| Crystal | Symmetry | Theory | Result |
|---|---|---|---|
| Ir3Ti4 | #2 | r2SCAN meta-GGA | net moment 0.00 μB/atom |
| Magnéli phase V5O9 | - | HSE06 hybrid DFT | Young's modulus in HSE06 246 GPa; shear modulus in HSE06 95 GPa; bulk modulus 193.3 GPa |